First-principles data

DD-PBE0 on HSE06 geometries gives Ca on Ga's site next to In on Ga's site in wurtzite GaN (space group P63mc) (charge +1, spin 1, about Cs symmetry, nucleus: In with 4 N at 2.08 to 2.12 Å, part of the defect, 4.83 Å from the atom with the most spin) an indium-115 quadrupole coupling constant eQV_zz/h of -72.4 MHz and a Voronoi spin population of the atom of 0.000 electrons.
PBEsol on r2SCAN geometries gives Ti impurity in cubic W (tungsten) (space group No. 223) (remark: the same calculation in r2SCAN missed its lab check on differences between solutes) an equilibrium activation enthalpy of vacancy-assisted diffusion, with its most stable site as the zero of energy of 6.63 eV.
G0W0@ωB97X-D3(BJ)//ωB97X-D3(BJ) gives gaseous SH(NEt2) (name: (diethylamido)hydridosulfur) a binding energy of the occupied level numbered 1 from the HOMO, degenerate sets counted once of 9.2 eV, a binding energy of the occupied level numbered 2 from the HOMO, degenerate sets counted once of 9.3 eV, a binding energy of the occupied level numbered 3 from the HOMO, degenerate sets counted once of 11.8 eV, a binding energy of the occupied level numbered 4 from the HOMO, degenerate sets counted once of 12.4 eV, a binding energy of the occupied level numbered 5 from the HOMO, degenerate sets counted once of 12.6 eV and a binding energy of the occupied level numbered 6 from the HOMO, degenerate sets counted once of 13.3 eV.
r2SCAN meta-GGA gives In impurity at the Sigma 11 (113) symmetric tilt boundary about [1-10] in fcc Rh (substituting for Rh 1.3 Å from the boundary plane, one solute atom per 0.84 nm²) (remark: this method missed its lab check) an energy change on moving the solute from a substitutional site in bulk Rh to the segregation site of -0.19 eV.
harmonic transition-state theory on r2SCAN+rVV10//rev-vdW-DF2 predicts that the reaction Cu(cyclo[CH2CH2CHCHCH2CHCHCH])* → Cu* + cyclo[CH2CH2CHCHCH2CHCHCH]* on Al/Cu-terminated η2-CuAl(001) (axes b < c < a) (remark: the same calculation in rev-vdW-DF2 missed its lab check on barriers; the saddle has no imaginary mode on a rigid slab) has a base-10 logarithm of the forward reaction rate constant in s⁻¹ at 200 °C of 6.8, a base-10 logarithm of the forward reaction rate constant in s⁻¹ at 300 °C of 7.5, a base-10 logarithm of the forward reaction rate constant in s⁻¹ at 400 °C of 8.1 and a log10 k_b (s⁻¹ per site, unit coverages) at 300 °C of 10.9.
TASK on r2SCAN geometries predicts that H_O-doped Zn2SnO4 (P4122) at 1.56% O-site occupancy, 7.7×10²⁰ cm⁻³ (periodic array of neutral dopants, site beside 3 Zn and 1 Sn, at the undoped r2SCAN lattice, site symmetry 1, no spin-orbit coupling) (remark: not checked against measurements) has a height of the Fermi level above the conduction band bottom in the undoped crystal with the same free-electron density and a uniform neutralising background of 0.893 eV.
LAK on r2SCAN geometries gives a Ga atom (bonded to 4 O; 3.29 Å from the defect) at interstitial H (charge -1; as H on metal; nearest metals Ga at 1.6 Å, Zn at 1.8 Å, Ga at 3.1 Å, In at 3.2 Å and Ga at 3.3 Å) in amorphous In-Ga-Zn oxide (In:Ga:Zn = 1:3:2) (remark: such values missed their lab check; a learned potential made the glass; usually not the lowest form at this charge) a NQCC C_Q for Ga-71 of 12.6 MHz.
r2SCAN meta-GGA predicts that a substitutional chromium impurity at the aluminum site in rhombohedral LAO (in its lowest form at each charge) (remark: rough, as the host's stress is far from linear; the supercell may bias an open shell's anisotropy; not checked against measurements) has a formation energy sensitivity to equibiaxial tensile strain in the (001) plane for the defect with charge 0, ∂E_form/∂ε of -96 meV/% and a ∂E_form/∂ε for [100] uniaxial loading with free lateral relaxation, tensile strain positive, charge 0 of -21 meV/%.
PBEsol on HSE06 geometries gives a vacancy on the oxygen sublattice complexed with a substitutional yttrium impurity at the lanthanum site in A-type lanthana (charge +1, spin 1/2, on the O site with 6 La at a mean 2.73 Å, about Cs symmetry, nucleus: La with 7 O at 2.35 to 2.74 Å, 7.33 Å from the atom with the most spin) (remark: the isotropic part lacks core polarization) a ¹³⁹La isotropic hyperfine coupling constant of 14.6 MHz and an anisotropic HF constant b of ¹³⁹La (defined by A∥ = a + 2b) of 0.20 MHz.
r2SCAN+rVV10 predicts that polar orthorhombic (Pca21) HfO2 with Sc on 6.25% of the cation sites and compensating vacancies on 1.56% of the O sites (clamped to the polar phase's (111) plane at +1% biaxial strain, in its own lowest orientation, one quasi-random Hf30Sc2O63 cell) has an effective coordination number (ECN) of Sc of 6.1, a mean bond distance of Sc to its bonded neighbours of 2.140 Å, an effective coordination number (ECN) of Hf of 6.7, a mean bond distance of Hf to its bonded neighbours of 2.134 Å, an effective coordination number (ECN) of O of 3.4 and a mean bond distance of O to its bonded neighbours of 2.134 Å.
DD-PBE0 predicts that an O vacancy holding one H in amorphous In-W oxide (In:W = 5:1) (Fermi level at the conduction band minimum, against ½O2 and ½H2) (remark: a learned potential made the glass; not checked against measurements; single trapped electrons weren't searched, and may be lower in hybrids; some of its traps are shallow in r2SCAN, and may ionise in a larger cell) has a σ(E_f) over sites, q = -1 of 0.48 eV.
DFT (PBEsol) predicts that cubic ZrN (zirconium nitride) (space group No. 225) (in shear on (110) along [001], other stresses relaxed) (remark: past the first instability in r2SCAN) has a shear stress based on instantaneous area at a shear strain γ of 35% of 46.9 GPa, a shear stress based on instantaneous area at a shear strain γ of 38.5% of 49.4 GPa, a shear stress based on instantaneous area at a shear strain γ of 40.9% of 50.2 GPa, a shear stress based on instantaneous area at a shear strain γ of 42% of 49.9 GPa, a shear stress based on instantaneous area at a shear strain γ of 42.9% of 49.7 GPa and a shear stress based on instantaneous area at a shear strain γ of 43.8% of 47.4 GPa.
RPBE//rev-vdW-DF2 predicts that the surface reaction CHCOH_ads → CCOH_ads + H_ads on single-crystal Ir(100) (remark: not checked against measurements) has a ΔE of reaction with adsorbates at infinite separation of 0.43 eV.
rev-vdW-DF2 predicts that an ordered monolayer of the thiol C2H6S (R-SH → RS* + H*, R = ethyl, H* on a surface anion) on clean AlN(10-10) (remark: this kind of calculation missed its lab check) has an optimal packing density among 2.59, 3.24 and 4.32 (lowest energy per molecule) of 3.24 molecules/nm².
r2SCAN meta-GGA gives polar o-HfO2 co-doped on the cation sublattice with Mg (3.12%) and Nb (6.25%) (stress-free, one quasi-random Hf29Nb2MgO64 cell, uniform polarization reversal with oxygen crossing the cation planes, through Pbcm) (remark: not checked against measurements) a polarization switching barrier of 171.5 meV per formula unit, a ΔE(reversed − initial), same dopant site occupancy of -1.9 meV per formula unit and a half the switched polarization along c of 70.0 μC cm⁻².
PBEsol (partly with r2SCAN force constants) + T-matrix and Boltzmann transport gives interstitial B in ZnInGaO4 (space group R3m) (ordered model, charge +3, no free-carrier scattering, 1e20 defects/cm³) (remark: the same calculation in r2SCAN missed its lab check on dopants that give free carriers; the defect's scattering is probably a little low; the real, disordered material conducts heat much less well) a κ_lat perpendicular to c at 300 K of 14.3 W m-1 K-1 and a lattice thermal conductivity along the c axis at 300 K of 9.99 W m-1 K-1.
LAK on r2SCAN geometries gives an In atom (bonded to 5 O at 2.03 to 2.37 Å) in amorphous phase of In-Ga-Zn-O with 3:2:1 cation stoichiometry (defect-free, quenched sample 3) (remark: such values missed their lab check, which had only other elements; a learned potential made the glass) a quadrupole coupling constant C_Q of ¹¹⁵In of 179 MHz.
LAK on r2SCAN geometries gives Zn2SnO4 (P4122) doped to 3.1×10²¹ cm⁻³ with W on the Sn sublattice (25% of sites) (periodic array of neutral dopants, at the undoped r2SCAN lattice, no spin-orbit coupling) (remark: not checked against measurements; dopant states pin the Fermi level, so the carrier count is an estimate) a mean energy of the minority-spin W d level in the conduction band above the valence band edge of 5.13 eV, a minimum energy of the minority-spin W d band within the conduction band, measured from the valence-band edge of 4.49 eV, an upper edge of the minority-spin tungsten d level in the conduction band above the valence-band maximum of 5.96 eV, a fractional occupation of the conduction-band W d level in the minority spin channel of 0.0 % and an on-site W contribution to the minority-channel W d state in the conduction band of 62 %.
r2SCAN+rVV10 gives MoO2Cl2 adsorbed on hydroxylated tetragonal SrTiO3(001), SrO-terminated, with 3.3 OH bridging two Sr and 3.3 lattice OH per nm² (coverage 0.83 per nm², intact) (remark: the real surface's reconstruction is left out; the surface is metastable, as it has a lower form; at best metastable, as a reacted form is lower in r2SCAN+rVV10) a net Bader charge of the adsorbate of -0.55 e and a shift in the local vacuum level above the surface upon adsorption of 1.84 eV.
RPBE//rev-vdW-DF2 predicts that SiH3CH3(ads) → SiH2CH3(ads) + H(ads) on Si-terminated Mo3Si(110), PF3-precovered at 3.7 nm⁻² (1.35 nm² cell) (remark: the layer rearranges into a higher form than its reference, and a lower one may exist; the saddle has no imaginary mode on a rigid slab) has a reverse reaction barrier with respect to separately adsorbed products of 0.12 eV.
TASK predicts that an O vacancy near the interface of orthorhombic Hf0.5Zr0.5O2(100) on amorphous Al2O3 (3.4 Å into the amorphous Al2O3 from interface 1, at a site bonded to 3 Al) (remark: one site in one model; the defect moves or rebonds away from this site; a lower structure may be missing; the same calculation in HSE06 missed its lab check) has a CTL (+2/0) relative to the o-Hf0.5Zr0.5O2 VBM of 4.29 eV.
r2SCAN+rVV10//rev-vdW-DF2 predicts that HCO adsorbed on Mo(110) precovered with 7.1 CO per nm² (1.12 nm² cell) (remark: the same calculation in rev-vdW-DF2 missed its lab check on clean surfaces; the layer rearranges into a higher form than its reference, and a lower one may exist) has a formation energy taking CH4(g), H2O(g) and H2(g) as reference states of 0.60 eV and a weakening of adsorption relative to the clean surface (positive if weaker) of 0.35 eV.
G0W0@ωB97X-D3(BJ)//ωB97X-D3(BJ) gives gaseous CH3F (name: fluoromethane) a binding energy of the occupied level numbered 1 from the HOMO, degenerate sets counted once of 13.4 eV, a binding energy of the occupied level numbered 2 from the HOMO, degenerate sets counted once of 17.3 eV and a binding energy of the occupied level numbered 3 from the HOMO, degenerate sets counted once of 17.3 eV.
r2SCAN+rVV10 predicts that an isolated Ti adatom on Ru(0001) under 1.5% biaxial tensile strain (remark: not checked against measurements) has a surface migration energy by the hopping mechanism, easiest direction of 0.390 eV.